Calculated properties

Q: What does transition-state theory on rev-vdW-DF2//r2SCAN+rVV10 give for bis(acetylacetonato)dioxomolybdenum adsorbed on a full inhibitor layer of butanethiol (bound by BuSH → C4H9S* + ½ H2; 6.1 per nm²), less one molecule per cell, on clean W(110) surface (1.48 nm² cell, gas at 10 Pa) (remark: not checked against measurements; the reference layer relaxed to a lower form; with estimated vibrations)?
A: The log10 θ_eq of the intact molecule at 250 °C, neglecting reactions is -7.8.

Task: estimate the transition-state theory on optB88-vdW//r2SCAN+rVV10 result for HfCl4 adsorbed on a full inhibitor layer of isopropanol (bound by iPrOH + OH* → C3H7O* + H2O; 5.0 per nm²) on a-HfO2 with an OH site density of 6.7 sites/nm² (1.19 nm² cell, gas at 10 Pa) (remark: not checked against measurements; one patch of a glass that a learned potential made; with estimated vibrations).
Answer: log10 θ_eq of the intact molecule at 250 °C, neglecting reactions -7.6

Q: What does transition-state theory on r2SCAN+rVV10 give for bis(acetylacetonato)dioxomolybdenum adsorbed on a full inhibitor layer of acetylacetone (enol) (bound by Hacac + OH* → C5H7O2* + H2O; 3.6 per nm²) on a-Al2O3 with an OH site density of 7.2 sites/nm² (1.11 nm² cell, gas at 10 Pa) (remark: not checked against measurements; crowded by its periodic images; one patch of a glass that a learned potential made; the slab has a lower form; with estimated vibrations)?
A: The log10 θ_eq of the intact molecule at 250 °C, neglecting reactions is -8.2.

Task: estimate the transition-state theory on rev-vdW-DF2//r2SCAN+rVV10 result for Mo(CO)6 adsorbed on a full inhibitor layer of 1,3-dimethylimidazol-2-ylidene (bound by IMe → C5H7N2* + ½ H2; 3.4 per nm²), less one molecule per cell, on clean (100)-oriented TiN surface (1.78 nm² cell, gas at 10 Pa) (remark: not checked against measurements; with estimated vibrations).
Answer: log10 θ_eq of the intact molecule at 250 °C, neglecting reactions -7.5